Calculated properties

* yttrium hypocarbide electride (No. 166): r2SCAN+rVV10 wavelength of the reflectance dip 480 nm, reflectivity at the dip 27 %
* GdHBrF (No. 166): r2SCAN+rVV10 absolute value of the nuclear quadrupole coupling constant of hydrogen 0.035 MHz, highest-frequency H NQR line 0.026 MHz, EFG tensor eigenvalue Vzz for Br 0.91 ×10²¹ V/m², Br-site field-gradient asymmetry parameter 0.01, absolute value of the nuclear quadrupole coupling constant of bromine 6.78 MHz, highest-frequency Br NQR line 3.39 MHz